DFT results

Ga1 Ge2 Na5 (P21/m), (001) surface by r²SCAN => surface energy 0.31 J/m^2
C15 CaNi2 by r²SCAN => shear modulus G 45 GPa, elastic modulus 117 GPa